Computed values

Q: What does LDA on r2SCAN+rVV10 geometries give for a freestanding (101)-oriented Hf0.5Zr0.5O2 thin film 8 cation layers thick, cut from the ferroelectric orthorhombic Pca2_1 phase (bare slab strained biaxially to +1.5%, with c as the polar axis and Hf planes alternating with Zr planes) (remark: not checked against measurements)?
A: The energy of the equally strained crystal that it was cut from relative to the bulk monoclinic (P21/c) phase without strain is 79.1 meV per cation.

Q: What does r2SCAN on r2SCAN+rVV10 geometries give for a Pbcn ZrO2 (100) slab in vacuum (6 cation layers) (indexed using lattice parameters 5.0, 5.6 and 5.2 Å, applied biaxial strain of +1.5%, nothing adsorbed) (remark: not checked against measurements)?
A: The energy of the equally strained crystal that it was cut from relative to the bulk monoclinic (P21/c) phase without strain is 122.3 meV per cation.

Task: estimate the r2SCAN+rVV10 result for a freestanding HfO2 membrane with (110) faces and 6 cation layers, derived from the tetragonal P42/nmc polymorph (3.6 × 3.6 × 5.2 Å cell setting, +1.5% equibiaxial strain, adsorbate-free, no symmetry breaking allowed) (remark: not checked against measurements).
Answer: energy of the equally strained crystal that it was cut from relative to the bulk monoclinic (P21/c) phase without strain 148.2 meV per cation